An O atom (of a hydroxyl; neighbours Zn at 2.01 Å (which has 4 O), Ga at 2.01 Å (5 O); H at 0.966 Å; 0.97 Å from the defect) at interstitial H (charge +1; as a hydroxyl; nearest metals Ga at 2.4 Å, Ga at 2.4 Å, Zn at 2.4 Å, Ga at 2.8 Å and Zn at 3.1 Å) in amorphous In-Ga-Zn oxide (In:Ga:Zn = 1:4:1) was studied in LAK with a full core hole on r²SCAN geometries (remark: such values missed their lab check; a learned potential made the glass), where its shift of the onset of the O K-edge absorption (relative to the same atom without the defect) equals 2.13 eV and its shift of the centroid of the O K-edge absorption (relative to the same atom without the defect) equals 0.97 eV.

Within LAK with a full core hole on r²SCAN geometries, an O atom (neighbours Ga at 1.87 Å (which has 4 O), Zn at 1.96 Å (4 O), Zn at 2.02 Å (3 O), Zn at 2.26 Å (4 O); 2.62 Å from the defect) at an O vacancy (charge 0; the missing O was bonded to 1 Ga and 2 Zn; nearest metals Ga at 1.5 Å, Zn at 1.5 Å, Zn at 1.8 Å, Ga at 3.1 Å and Zn at 3.2 Å) in a-GaZnO (Ga:Zn = 1:5) (remark: such values missed their lab check; a learned potential made the glass) is found to have a shift of the onset of the O K-edge absorption (relative to the same atom without the defect) of -0.07 eV and a shift of the centroid of the O K-edge absorption (relative to the same atom without the defect) of -0.14 eV.

An O atom (neighbours Ga at 1.85 Å (which has 4 O), Ga at 1.98 Å (5 O), In at 2.13 Å (5 O); 3.13 Å from the defect) at an O vacancy (charge 0; the missing O was bonded to 4 In; nearest metals In at 1.9 Å, In at 2.1 Å, In at 2.2 Å, Ga at 3.3 Å and In at 3.6 Å) in a-InGaO (In:Ga = 1:2) was studied in LAK with a full core hole on r²SCAN geometries (remark: such values missed their lab check; a learned potential made the glass), where its shift of the onset of the O K-edge absorption (relative to the same atom without the defect) equals -0.33 eV and its shift of the centroid of the O K-edge absorption (relative to the same atom without the defect) equals 0.14 eV.

An O atom (neighbours Ga at 1.87 Å (which has 4 O), Zn at 2.19 Å (4 O), In at 2.31 Å (5 O), In at 2.35 Å (5 O); 2.79 Å from the defect) at an O vacancy (charge +2; the missing O was bonded to 3 In and 1 Zn; nearest metals In at 2.4 Å, In at 2.4 Å, In at 2.4 Å, Zn at 2.9 Å and In at 3.2 Å) in amorphous In-Ga-Zn oxide (In:Ga:Zn = 3:1:2) was studied in LAK with a full core hole on r²SCAN geometries (remark: such values missed their lab check; a learned potential made the glass), where its shift of the onset of the O K-edge absorption (relative to the same atom without the defect) equals -0.29 eV and its shift of the centroid of the O K-edge absorption (relative to the same atom without the defect) equals -0.28 eV.